TlPb2LuS4 (Cmmm) was studied in r2SCAN+rVV10, where its net magnetic moment μ equals 0.00 Bohr magnetons per atom.
W4TaC5 (Amm2) was studied in r2SCAN+rVV10, where its mass density equals 15.36 g/cm3, its energy above the convex hull of competing phases equals 95 meV/atom, its E_coh equals 8.26 eV per atom and its electronic DOS g(EF) equals 0.29 per eV per atom.